Crystal	Space group	System	Theory	Remark	²⁹Si a_iso [MHz]	Anisotropic ²⁹Si hyperfine constant b (A∥ = a + 2b) [MHz]
diamond cubic Si	Fd-3m	B on Si's site next to Se on Si's site, charge 0, spin 1/2, about Cs symmetry, nucleus: Si with 4 Si at 2.36 to 2.37 Å, 5.87 Å from the atom with the most spin, mean of 2 alike	hybrid DFT (HSE06)	probably depends on the cell's size; the isotropic part lacks core polarization	-15.6	-0.41
sinoite (disilicon dinitride oxide)	-	manganese on the silicon site (Mn(Si)), charge -2, spin 5/2, about C1 symmetry, nucleus: Si with 1 O at 1.64 Å and 3 N at 1.64 to 1.75 Å, 3.0 Å from the atom with the most spin	hybrid DFT (HSE06)	the isotropic part lacks core polarization	-3.66	-0.53
zinc-blende Si0.5Ge0.5	-	manganese on the silicon site (Mn(Si)), an ordered alloy, charge +1, spin 1, about Td symmetry, nucleus: Si with 4 Ge at 2.39 to 2.41 Å, 3.94 Å from the atom with the most spin, mean of 12 alike	PBEsol on HSE06 geometries	may be spin-contaminated; the isotropic part lacks core polarization	-7.02	0.33
4H-SiC	P63mc	O on C's site next to Ti on Si's site, 4H polytype, charge +1, spin 1/2, on the hexagonal site of C and the quasi-cubic site of Si, about Cs symmetry, nucleus: Si with 3 C at 1.83 to 1.86 Å and 1 O at 1.92 Å, 3.04 Å from the atom with the most spin	DD-PBE0 on HSE06 geometries	the isotropic part lacks core polarization	-9.28	0.20
alpha-quartz SiO2	P3221	Hf on Si's site next to Mg on Si's site, charge -1, spin 1/2, about C1 symmetry, nucleus: Si with 4 O at 1.58 to 1.64 Å, 3.32 Å from the atom with the most spin	PBEsol on HSE06 geometries	HSE06, which gave the structure, may spread the hole too far; the isotropic part lacks core polarization	12.0	-1.06
HfSiO4	I41/amd	Si on Hf's site next to Si on Hf's site, charge +3, spin 3/2, about C1 symmetry, nucleus: Si with 4 O at 1.60 to 1.71 Å, part of the defect, 7.06 Å from the atom with the most spin	r²SCAN on HSE06 geometries	the isotropic part lacks core polarization	0.13	-0.07
beta-silicon nitride	-	hafnium–silicon complex (Hf(Si)–Si(N)), charge 0, spin 1/2, on the N site with 3 Si at a mean 1.74 Å, about C1 symmetry, nucleus: Si with 3 N at 1.71 to 1.88 Å and 1 Si at 2.34 Å, 2.34 Å from the atom with the most spin	r²SCAN on HSE06 geometries	the isotropic part lacks core polarization	-5.06	-9.17
zircon-type ZrSiO4	-	lanthanum–nitrogen complex (La(Zr)–N(O)), charge +1, spin 1/2, about C1 symmetry, nucleus: Si with 3 O at 1.59 to 1.60 Å and 1 N at 1.81 Å, 1.81 Å from the atom with the most spin	DD-PBE0 on HSE06 geometries	a lower, rearranged state exists; the isotropic part lacks core polarization	7.34	-2.92